Calculations on Pt/Cu(110) (single adatom, 1.5% biaxial compression) with transition-state theory on r²SCAN+rVV10 (remark: not checked against measurements) yield a rate constant k_hop(25 °C) per path, second easiest direction of 2.6e-24 s⁻¹, a rate constant k_hop(100 °C) per path, second easiest direction of 4.5e-17 s⁻¹, a rate constant k_hop(250 °C) per path, second easiest direction of 7.7e-09 s⁻¹ and a rate constant k_hop(400 °C) per path, second easiest direction of 0.00028 s⁻¹.